Simulation summary

BaFe4O7 (space group P63/m, hexagonal), under uniaxial strain of +2.25% in the [1-100] direction | HSE12 (remark: not the ground state) | calculated bandgap: 3.30 eV
SnGeSi6 (space group I-4), +2.4% biaxial strain in the (100) plane, other dimensions held | r2SCAN-L | hole effective mass (harmonic mean over directions): 0.174 m_e
AgNbWO6 (space group P-421m, tetragonal) | MS2 | median of the energy distribution of optical transitions: 5.435 eV
Lu2Pt2In (space group P4/mbm, tetragonal) | GGA-PBEsol | formation enthalpy: -1.06 eV atom⁻¹
urea phase IV (CH4N2O), at p = 0.5 GPa | rVV10 | electron band mass: 0.93 m_e
Mn2MoN (space group R3m, rhombohedral), (11-20) in-plane biaxial strain of +2% | r²SCAN (remark: doubtful) | ΔE vs. the undeformed cell: 9.352 meV/atom | half-trace of the in-plane stress tensor (compression negative): 6.467 GPa
Ga2In4As3Sb3 (space group P3m1, trigonal) | PBEsol+D3 | calculated bandgap: 0.00 eV
Nb4Ge2BC (space group P312, trigonal) | OFR2 | electronic density of states near the Fermi level (within about 0.4 eV): 0.420 states/eV per atom
Lu3PdNi2 (space group P4/mmm, tetragonal), (100) in-plane biaxial strain of -1% | HSE06 | calculated bandgap: 0.00 eV
C9H9ClO3 (space group P21, monoclinic), at p = 0.5 GPa | HSE06+D3(BJ) | calculated direct band gap: 4.286 eV | hole effective mass (harmonic mean over directions): 2.360 m_e
Ir3Al (space group I4/mcm, tetragonal) | MS-PBEl | calculated bandgap: 0.00 eV
Pd8Ag (space group I4/mmm, tetragonal) | SevenNet-l3i5 (machine-learned potential) | frequency of the lowest Γ-point optical mode (negative values denote imaginary frequencies): 101.6 cm^-1